Calculated properties

* B2 ZrRh: LDA (remark: without LO-TO splitting) highest-frequency Γ mode without LO–TO splitting 171 cm^-1
* monoclinic Cu6SeS5 in Cm, no. 8: PET-OMat-S (machine-learned potential) (remark: without LO-TO splitting) highest-frequency Γ mode without LO–TO splitting 426 cm^-1
* trigonal Zn2SbI in P3m1, no. 156: MACE-MPA-0+D3(BJ) (machine-learned potential) (remark: without LO-TO splitting) highest-frequency Γ mode without LO–TO splitting 212 cm^-1
* orthorhombic W3Re in Immm, no. 71, +1.5% uniaxial strain parallel to [001]: r²SCAN (remark: without LO-TO splitting) highest-frequency Γ mode without LO–TO splitting 201 cm^-1
* PtCoAl4 in P4/mmm: r²SCAN (remark: without LO-TO splitting) highest-frequency Γ mode without LO–TO splitting 417 cm^-1
* TiAl2 in Cmmm, +0.75% uniaxial strain along [001]: MEAM (force field) (remark: without LO-TO splitting) highest-frequency Γ mode without LO–TO splitting 373 cm^-1
* TiW in Cmmm, +1.2% shear strain between [010] and [100]: GGA-PBEsol (remark: without LO-TO splitting) highest-frequency Γ mode without LO–TO splitting 239 cm^-1
* MnRh in Pm-3m: LDA (remark: without LO-TO splitting) highest-frequency Γ mode without LO–TO splitting 240 cm^-1
* orthorhombic GeC2O6 in C222, no. 21: MACE-MPA-0 (machine-learned potential) (remark: without LO-TO splitting) highest-frequency Γ mode without LO–TO splitting 1123 cm^-1
* orthorhombic Ga3AlAs4 in Pmm2, no. 25, (100) biaxial strain, ε = +1%: GGA-PBEsol (remark: without LO-TO splitting) highest-frequency Γ mode without LO–TO splitting 357 cm^-1
* trigonal GaBP2 in P3m1, no. 156, (0001) biaxial strain, ε = -0.8%: PBE+D3(BJ) (remark: without LO-TO splitting) highest-frequency Γ mode without LO–TO splitting 715 cm^-1
* tetragonal PbS2 in P4_2/nmc, no. 137: PET-MAD-S 1.6+D3(BJ) (machine-learned potential) (remark: without LO-TO splitting) highest-frequency Γ mode without LO–TO splitting 308 cm^-1
* tetragonal InYAl2N4 in P-42m, no. 111: rev-vdW-DF2 (remark: without LO-TO splitting) highest-frequency Γ mode without LO–TO splitting 652 cm^-1
* tetragonal HfTaB2 in P4/mmm, no. 123: MACE-MPA-0 (machine-learned potential) (remark: without LO-TO splitting) highest-frequency Γ mode without LO–TO splitting 554 cm^-1
* trigonal SnBi2Sb2Te7 in P-3m1, no. 164, at 1.5 gigapascals: PBE+D3(BJ) (remark: without LO-TO splitting) highest-frequency Γ mode without LO–TO splitting 169 cm^-1
* ZrMoS4 in P-6m2: PBE+D3(BJ) (remark: without LO-TO splitting) highest-frequency Γ mode without LO–TO splitting 425 cm^-1